Simulation summary

bare m-HfO₂(1̄11) surface, F atom (bonded to 2 Hf of the surface) of the adsorbed product of the step WF6 → WF5* + F*, surface coverage 0.76 nm⁻² by PBEsol ΔSCF on r2SCAN+rVV10 geometries (remark: its lab check passed, but had no case like this; the product may have lower forms) → EB(F 1s) (adsorbate-free surface E_vac = 0, calibrated to one experimental line) 689.42 eV